First-principles data

Task: estimate the SevenNet-l3i5 (machine-learned potential) result for the cesium silver copper bromide Cs2AgCuBr6 (I4/mmm).
Answer: E_form -1.0 eV atom⁻¹

Task: estimate the DFT-LDA result for pseudobrookite-type Sc2TiO5 (remark: doubtful: it includes the strain energy of another functional's geometry).
Answer: E_form -3.7 eV atom⁻¹

Task: estimate the r2SCAN meta-GGA result for Cd substituting for Si in B20 CoSi (P213) (1 in 16) (remark: doubtful: the moment doesn't fit the electron count, so bands are partly filled on this k-mesh).
Answer: total spin moment per cell 2.961 μ_B and maximum site-projected spin moment 0.638 μ_B

Task: estimate the r²SCAN+rVV10 result for the (10-10) surface of Sc4PtNi2Au (R-3m) (6.6 Å film).
Answer: DOS near EF (about ±0.2 eV) 0.708 states/eV per atom

Task: estimate the r2SCAN meta-GGA result for a neutral N vacancy (next to 6 Zr) in CaZr3N4 (P63/mmc) (48-atom cell, from the pure elements).
Answer: defect formation energy 3.7 eV

Q: What does r2SCAN meta-GGA give for a neutral oxygen vacancy defect (Va_O) (site 1 of 5) in Ni2VPO7 (Cm) (supercell of 33 atoms) (remark: doubtful)?
A: The total spin moment per cell is 10 μ_B and the maximum site-projected spin moment is 1.662 μ_B.

Task: estimate the MS1 result for sulfur incorporated on the bromine sublattice (SBr) (next to 2 Tl) in cesium thallium bromide Cs2Tl3Br5 (C2/m) (1 out of 15).
Answer: computed largest eigenvalue gap in the neighborhood of the Fermi level 1.933 eV and computed HOMO-LUMO energy gap ΔEHL 0.765 eV

Task: estimate the PBEsol+D3(BJ) result for AsTe2 (P-3m1).
Answer: computed electronic band gap 0.0 eV

Q: What does DFT (PBEsol) give for mercury incorporated on the aluminum sublattice (HgAl) in calcium nickel aluminum silicide Ca2Ni3AlSi4 (P-4m2) (1 out of 4)?
A: The ΔE_sub is 1.0 eV.

Q: What does MACE-MPA-0 (machine-learned potential) give for a neutral Sr vacancy (8-fold site) in Sr4Mg3 (P6/mmm) (42-atom cell, Mg-rich)?
A: The defect formation energy is 0.8 eV.

Task: estimate the DFT (PBEsol) result for the (11-20) surface of Zr6AlO (R-3) (4.2 Å film).
Answer: γ_surf 2.0 J m⁻²

Task: estimate the DFT (PBEsol) result for a (101) film of Nb5Al3 (about 11 Å thick, with Zr for the outermost Nb).
Answer: nearest-neighbor distance averaged over all atoms 2.657 Å, thickness d from the bottommost to the topmost atom 10.32 Å and minimum distance d_min from a substitution site to any atom in the rest of the slab 2.783 Å

Q: What does r2SCAN meta-GGA give for a slab model of the (010) surface of scandium aluminum oxide ScAlO3 (thickness ≈ 8 Å, indices referred to the ordered cell, Ga substituted for the outermost Sc)?
A: The IP is 6.7 eV.

Q: What does PBEsol+DMFT give for the (100) surface of TaPt2Ni intermetallic (Pmmn) (d_slab = 4.4 Å)?
A: The maximum dynamically screened moment of a d shell in the paramagnetic state is 0.201 μ_B, the largest equal-time local magnetic moment of any d shell is 1.041 μ_B and the quasi-particle mass in units of the bare band mass is 1.268.

Task: estimate the MACE-MPA-0+D3(BJ) (machine-learned potential) result for carbon incorporated on the oxygen sublattice (CO) (6-fold site) in barium strontium niobium oxide Ba3SrNb2O9 (P-3m1) (1 out of 18).
Answer: ΔE_sub 7.5 eV

Task: estimate the r²SCAN-L result for the cesium zinc silver sulfide CsZnAgS2 (Cmme).
Answer: E_form -0.9 eV atom⁻¹

Task: estimate the r2SCAN meta-GGA result for Ba4In2Te5Se3 (P1).
Answer: ⟨dNN⟩ for Se 2.607 Å

Q: What does DFT (PBEsol) give for neutral rhodium on the tin site (RhSn) in CrRh2Sn intermetallic (I4/mmm) (supercell of 32 atoms) (remark: doubtful: the average over energy may be far from the value at the Fermi level itself, and can even change the other way)?
A: The DOS near EF (about ±0.4 eV) is 0.707 states/eV per atom.

Q: What does DFT (PBEsol) give for the lanthanum lutetium oxide LaLuO3 (P-6m2)?
A: The bulk modulus B0 is 111 GPa.

Task: estimate the r2SCAN meta-GGA result for the (100) surface of YTi2Ga2 intermetallic (I4/mmm) (d_slab = 8.0 Å).
Answer: nearest-neighbor distance averaged over all atoms 2.660 Å, film thickness t from the outermost nuclear positions 6.083 Å and shortest interatomic distance d_min 2.461 Å

Q: What does HSE06 hybrid DFT give for tellurium incorporated on the gallium sublattice (TeGa) in alpha-Ga2O3 (1 out of 16)?
A: The computed largest eigenvalue gap in the neighborhood of the Fermi level is 2.672 eV and the computed HOMO-LUMO energy gap ΔEHL is 0.000 eV.
Measurements on undoped Ga2O3 (α, corundum, R-3c) find a band gap of 5.1 eV.

Task: estimate the HSE06 hybrid DFT result for BaCdAsF (P4/nmm).
Answer: computed electronic band gap 1.7 eV

Task: estimate the DFT-LDA result for the (100) surface of NiAl2 intermetallic (C2/m) (d_slab = 19.2 Å) (remark: doubtful).
Answer: DOS near EF (about ±0.2 eV) 0.481 states/eV per atom

Q: What does SevenNet-l3i5 (machine-learned potential) give for copper incorporated on the magnesium sublattice (CuMg) in rubidium magnesium zinc selenide Rb2MgZn2Se4 (C2/m) (1 out of 4)?
A: The ΔE_sub is 2.7 eV.

Q: What does HLE17 give for ruthenium incorporated on the niobium sublattice (RuNb) in NbIr3 intermetallic (Pm-3m) (1 out of 8)?
A: The DOS near EF (about ±0.4 eV) is 0.697 states/eV per atom.

Task: estimate the HSE06 hybrid DFT result for the (110) surface of CsCl-type CaPd (Pm-3m) (7.4 Å film).
Answer: computed electronic band gap 0.0 eV

Q: What does DFT (PBEsol) give for germanium incorporated on the aluminum sublattice (GeAl) (site 2 of 2) in Sc12InAl3 intermetallic (P4/mmm) (1 out of 6)?
A: The ΔE_sub is -0.7 eV.

Task: estimate the MACE-MPA-0 (machine-learned potential) result for V6Pd3Ni2Ag (C2/m).
Answer: bulk modulus B0 185 GPa

Q: What does r2SCAN meta-GGA give for ScPt2Zn (I4/mmm)?
A: The lattice parameter a is 4.103 Å and the lattice constant c is 7.429 Å.

Q: What does r2SCAN meta-GGA give for oxygen incorporated on the fluorine sublattice (OF) (site 1 of 6) in palladium silver fluoride PdAgF6 (P-1) (1 out of 36)?
A: The lattice parameter a is 5.037 Å, the cell length b is 4.987 Å, the lattice constant c is 10.24 Å, the mean nearest-neighbor distance dNN of the dopant site is 1.863 Å and the per-atom volume change ΔV/V0 is -0.830 %.

Task: estimate the SCAN result for the silver aluminum selenide AgAl5Se8 (P-42m) (remark: doubtful: it includes the strain energy of another functional's geometry).
Answer: E_form -0.9 eV atom⁻¹

Task: estimate the DFT (PBEsol) result for neutral copper on the niobium site (CuNb) in NbRu2Cu intermetallic (P4/mmm) (supercell of 32 atoms).
Answer: DOS near EF (about ±0.4 eV) 1.005 states/eV per atom